Calculated properties

1. unsupported (-111) nanosheet comprising 2 cationic layers of m-HfO₂ (P21/c), with 4 × (O replaced by 2 F) on each face per 44 Å² cell: r²SCAN on r²SCAN+rVV10 geometries (remark: not checked against measurements; it may have no barrier to the lower form; only metastable) surface energy (mean of both faces, relative to the crystal and free HF and H2O at 0 K) -1.05 J/m², energy relative to the bulk monoclinic (P21/c) phase and free HF and H2O at 0 K -714.2 meV per cation, energy change from the bare film (per O replaced by 2 F, taking up HF and giving off H2O, negative if favorable) -1.550 eV, magnitude of the difference between its faces' vacuum levels 0.00 eV
2. freestanding ZrO₂ membrane with (100) faces and 6 cation layers, derived from the polar oIII polymorph (Pca2_1), polar axis c, at -1.5% biaxial strain, bare: r²SCAN+rVV10 (remark: not checked against measurements) surface energy (mean of both faces, relative to the equally strained crystal) 1.80 J/m², energy relative to the bulk monoclinic (P21/c) phase without strain 522.4 meV per cation, energy of the equally strained crystal that it was cut from relative to the bulk monoclinic (P21/c) phase without strain 54.2 meV per cation, magnitude of the difference between its faces' vacuum levels 0.00 eV
3. unsupported 4-cation-layer Hf₀.₅Zr₀.₅O₂ (211) slab cleaved from the antipolar Pbca phase, indexed on a 10.0 × 5.2 × 5.1 Å cell, Hf and Zr in alternate planes, bare: PBEsol in Quantum ESPRESSO on r²SCAN+rVV10 geometries (remark: not checked against measurements) surface energy (mean of both faces) 1.26 J/m²